Simulation summary

Sr2Au2PAs [P-6m2], (11-20) surface, 6.6 Å film by MACE-MPA-0 (machine-learned potential) → surface energy per unit area 0.76 J m-2
Zr3GeO8 [I-42m], Pt substituting for Zr (4-fold site), 1 in 12 by HSE06 → theoretical widest band gap in the vicinity of the Fermi level 3.832 eV, theoretical highest occupied to lowest unoccupied eigenvalue gap 3.832 eV
YNiCu, (110) film, about 9 Å thick (on the ordered crystal's own axes) by r²SCAN → DOS near EF (about ±0.2 eV) 0.590 states/eV per atom
Si7C3 [I-4m2] by r²SCAN → cell length a 3.358 Å, c-axis lattice parameter 24.21 Å
IrBiSe [P213], (001) facet, 9.4-Å-thick slab by HSE06 → surface energy per unit area 1.00 J m-2
Y2HfP3 [C2/m] by PBEsol → average volume per atom 20.2 Å^3/atom
Cd8Zn6SeS13 [C2] by HSE06 → theoretical widest band gap in the vicinity of the Fermi level 2.296 eV, theoretical highest occupied to lowest unoccupied eigenvalue gap 2.296 eV
Pt7Sn3 [C2/m], (100) surface, 15.2 Å film by rMS-RPBEl → electron work function 4.30 eV
Nb4AgSnC2 [P-6m2] by r²SCAN+D3(BJ) → average volume per atom 15.3 Å^3/atom
Sc3Rh2, (0001)-oriented film, thickness t ≈ 11 Å by LDA → DOS near EF (about ±0.2 eV) 0.783 states/eV per atom
wolframite-type FeVO4, (001) facet, 4.8-Å-thick slab by PBEsol+U (remark: not the ground state) → ionisation energy 7.64 eV
Mg2Fe3P [R-3m] by HSEsol (remark: not the ground state; doubtful: the run may have ended in a false, metastable or unconverged electronic or spin state) → DOS near EF (about ±0.4 eV) 0.459 states/eV per atom, spin polarization around the Fermi energy -42.68 %
Y2RhSi3 [P63/mmc], Zr replacing Y (next to 12 Si), 1-in-8 replacement by vdW-DF3-opt2 (remark: doubtful: it includes the strain energy of another functional's geometry) → energy of substitution 0.49 eV
RhPt5Pd4 [P4/mmm], (110) facet, 7.8-Å-thick slab by r²SCAN → mean NN distance 2.700 Å, extent of the slab's atomic coordinates along the surface normal 5.964 Å, minimum nearest-neighbour distance 2.648 Å
Ag2CuPS4 [I-4], As replacing P, 1-in-4 replacement by vdW-DF2 → energy of substitution 0.63 eV
rhombohedral BiFeO3 [R3c], Rh replacing Bi, 1-in-8 replacement by r²SCAN → net μ_spin per cell 0.000 μB, maximum site-projected spin moment 3.885 μB
Ta3Mn [Pm-3n], Nb replacing Ta, 1-in-24 replacement by r²SCAN+rVV10 → energy of substitution 0.04 eV
Sb2S2Te [R-3m], sheet, 1 layer by PET-OMat-S+D3(BJ) (machine-learned potential) → cleaving energy 0.32 J m-2
Au2InGa2 [P63/mmc], neutral missing Au atom, 30-atom supercell, referenced to the pure elements by PBEsol+D3(BJ) (remark: doubtful: it includes the strain energy of another functional's geometry) → defect formation enthalpy ΔHf 1.77 eV
Fe2Co8Ni5Pd [Cm] by PBEsol → formation energy 0.03 eV per atom
CuBi3O6 [P2/m], (110) facet, 6.3-Å-thick slab by r²SCAN+D4 → CBM depth below vacuum 4.35 eV
Mn2Fe4Co [R3m], (11-20) surface, 4.9 Å film by PBEsol (remark: doubtful) → net spin moment 1.58 μ_B/atom
HfNbPd, (100)-oriented film, thickness: approx. 8 Å, indexing: ordered cell, substitution: Pt for outermost Pd by HSE06 → electron work function 3.66 eV
Mg2Sc3Ni3 [P63/mcm], Au replacing Ni, 1-in-12 replacement by PBEsol → energy of substitution -0.85 eV
NiBi2 [Pa-3], (001) facet, 9.7-Å-thick slab by rev-vdW-DF2 → electron work function 4.14 eV
YSc2ZrSb2 [I4mm], (100) facet, 8.3-Å-thick slab by r²SCAN → mean NN distance 2.984 Å, extent of the slab's atomic coordinates along the surface normal 6.920 Å, minimum nearest-neighbour distance 2.926 Å
ordered Cd0.4Hg0.2Zn0.4Se [R3m], (11-20) facet, 8.3-Å-thick slab by PBEsol → ionisation energy 5.63 eV
Sc3InAl2N6 [C2/m], neutral missing Sc atom (site 2 of 2), 36-site supercell by HSE06 → theoretical widest band gap in the vicinity of the Fermi level 1.530 eV, theoretical highest occupied to lowest unoccupied eigenvalue gap 0.000 eV, net μ_spin per cell 3 μB, maximum site-projected spin moment 0.544 μB
TaWV2S8 [P-6m2], neutral missing S atom (site 4 of 4), 36-site supercell by optPBE-vdW → DOS near EF (about ±0.4 eV) 0.426 states/eV per atom, spin polarization around the Fermi energy -23.20 %, net μ_spin per cell 5.47 μB, maximum site-projected spin moment 0.883 μB
SrRhO6At [P312] by PBEsol → electron effective mass m* 1.51 mₑ
BiFeAl2O6 [R3], neutral Al vacancy (site 2 of 2), 40-atom cell, from the pure elements by PBEsol (remark: not the ground state; doubtful) → defect formation enthalpy ΔHf 7.18 eV
MgLa2Cu2 [P4/mbm], (101) facet, 3.5-Å-thick slab by r²SCAN → electron work function 2.93 eV